DFT results

Formula, Symmetry, Case, Method, Remark, Result
LaTe3, Cmcm, -, vdW-DF3-opt2, -, area-normalized exfoliation energy 23.1 meV/Å²
Co2NaKO4, I-4, -, r²SCAN+U, -, calculated direct band gap 1.49 eV
Ag8Pt17Ge3, R32, (0001) face, RPBE, -, Ead of O using RPBE 2.50 eV; RPBE Ead(OOH) 4.37 eV; RPBE ΔΔE_ads (O − OOH) -1.88 eV
BeCuBr3, C2/m, -, DFT-HSE06, -, calculated bandgap 4.24 eV
Mg7H4P6O24, P-1, -, DFT-r2SCAN, -, hole polaron level above the VBM 2.61 eV; energy gain upon hole self-trapping 1.08 eV
"silicon (dopant: gallium, concentration: 10^19.43 atoms/cm³, growth temperature: 650 °C)", -, -, VASP (PBEsol), an upper limit, log10 of the compensating charge density in e/cm³ 12
Al3LaGe, P4/mmm, -, DFT-PBE, -, average volume per atom 21.1 Å^3/atom
LiP, P2_1/c, H interstitial (H_i), "the study of a defect (r²SCAN, against HSE06's band edges)", -, "defect formation energy for a midgap Fermi level, minimized over the allowed atomic chemical potentials 1.47 eV; ΔE_form(H_i, q = +1) at the VBM 0.73 eV"
CdSb2O6, P-31c, -, r²SCAN+rVV10, -, net spin moment 0.00 Bohr magnetons per atom
RbKBi2O6, R3, "gap: HSE06, wavelength: 589, thickness: 500", "r²SCAN with independent particles and HSE06's gap, where absorption reaches 1 per μm", "by direct transitions alone, 0.27 eV above the indirect gap", photon energy at which the absorption coefficient reaches 1 μm⁻¹ 2.85 eV
Cu3Zn4S6, P3m1, -, DFT-r2SCAN, -, crystallographic density Dx 4.56 g/cm³; energy relative to competing phases 21 meV/atom; cohesive energy (E_coh) 3.40 eV atom⁻¹; density of states at the Fermi level 0.28 per eV per atom
LN-type SnZnO3, -, -, DFT-r2SCAN, -, average volume per atom 11.2 Å^3/atom